Simulation summary

Si(100)-(2×1):Cl with one Cl per dimer Si atom, one impact of a neutral 15 eV Ar atom, incident along the normal, aimed at a point 0.1 Å from the highest atom, which is Cl, on a line that passes 0.10 Å from Cl 1.9 Å above the top and 0.67 Å from Si at the top, slab at 0 K by r2SCAN molecular dynamics (remark: one trajectory, not a mean) => Ar projectile depth at deepest penetration (from the topmost host atom, positive downward) -3.30 Å, distance of closest approach between the projectile and any Cl atom 1.77 Å, maximum recoil energy E_r,max of Si slab atoms 6.53 eV, maximum recoil energy E_r,max of Cl slab atoms 6.25 eV
(0001) face of graphite, one impact of a neutral 36 eV Ar atom, incident along the normal, on a line that passes 0.08 Å from C at the top and 1.36 Å from C at the top, slab at 0 K by r2SCAN molecular dynamics (remark: one trajectory, not a mean) => Ar projectile depth at deepest penetration (from the topmost host atom, positive downward) -0.38 Å, distance of closest approach between the projectile and any C atom 1.37 Å, maximum recoil energy E_r,max of C slab atoms 7.64 eV
Si0.5Ge0.5(100)-(2×1), with one Cl on each dimer atom, one impact of a neutral 50 eV Ar atom, incident along the normal, aimed at a point 0.1 Å from the middle of the widest gap between the top atoms, on a line that passes 1.85 Å from Ge 1.2 Å below the top and 0.23 Å from Ge 2.5 Å below the top, slab at 0 K by r2SCAN molecular dynamics (remark: the slab is thin for this impact; one trajectory, not a mean) => Ar projectile depth at deepest penetration (from the topmost host atom, positive downward) 1.40 Å
rearranged form of amorphous Si3N4 with F and NH, one impact of a neutral 25 eV Ar atom, incident along the normal, on a line that passes 0.33 Å from H 1.0 Å below the top and 0.78 Å from N 1.8 Å below the top, slab at 0 K by r2SCAN molecular dynamics (remark: one trajectory, not a mean; a learned potential made the glass) => Ar projectile depth at deepest penetration (from the topmost host atom, positive downward) 2.57 Å, distance of closest approach between the projectile and any F atom 2.20 Å, distance of closest approach between the projectile and any H atom 1.45 Å, distance of closest approach between the projectile and any N atom 1.88 Å, distance of closest approach between the projectile and any Si atom 2.42 Å